Computed values

GaB₇N₈ in Imm2, at a pressure of 0.5 GPa / r2SCAN+D3(BJ) / mean electron effective mass: 0.60 m_e
PtAgRh₃ in R3m / PBE / formation energy: 0.10 eV/atom
Ti₂NbN₃ in Immm, -1.5% uniaxial deformation along [100] / PBE / volume: 9.9 Å³/atom
rutile HfO2 in P42/mnm / LAK / calculated band gap: 4.60 eV; vs expt.: HfO2 (phase not stated): band gap 5.6 eV